formula; space group; system; functional; remark; result
Ca5Ag4Zn(1 0 1) surface; P4/mmm, #123; 7.2 Å thick layer; HSE06; -; electron work function 3.16 eV
Sr3NiAu; C2/m, #12; -; BEEF-vdW; -; electronic density of states near the Fermi level (within about 0.2 eV) 0.907 states/eV per atom
SrZnO2 (strontium zincate); Pnma, #62; (1 0 0) slab, 14.5 Å thick layer; LDA; doubtful: it includes the strain energy of another functional's geometry; surface formation energy 1.47 J/m²
LiMgN (lithium magnesium nitride); F-43m, #216; lead on the lithium site, substituted fraction x = 1/16; AM05; doubtful: the moment doesn't fit the electron count, so bands are partly filled on this k-mesh; "net magnetic moment of the simulation cell (spin only) 0.774 Bohr magnetons; highest spin moment of any atom 0.102 Bohr magnetons"
Hf2CuGe(0 1 0) surface; P21/m, #11; 3.7 Å thick layer; MACE-MPA-0 (machine-learned potential); -; surface formation energy 1.74 J/m²
SrRuCuO5; C2/c, #15; neutral copper-site vacancy, 32-atom host supercell; r2SCAN+SOC; -; electronic density of states near the Fermi level (within about 0.4 eV) 0.586 states/eV per atom
UHg2(10-10) surface; P6/mmm, #191; 8.8 Å thick layer; PBEsol+SOC; -; electron work function 4.53 eV
InAl7P2As6; R3m; -; r2SCAN; -; "unit-cell parameter a 4.016 Å; unit-cell edge length c 78.78 Å"